First-principles data

[r²SCAN] amorphous InGaZnO4 quenched at 270 K/ps, Ga atom (bonded to 4 O; 3.33 Å from the defect) at interstitial H (charge +1; as a hydroxyl; nearest metals Zn at 2.5 Å, In at 2.8 Å, In at 2.8 Å, Ga at 3.0 Å and In at 3.1 Å) (remark: not checked against measurements; a learned potential made the glass; without the cell's charged background, about 0.2 eV higher per unit of positive charge; with the core hole its sign may differ): initial-state Ga 1s binding-energy shift (relative to its element's mean in the defect-free film) = 0.12 eV, initial-state Ga 1s binding-energy shift (relative to the same atom without the defect) = 0.13 eV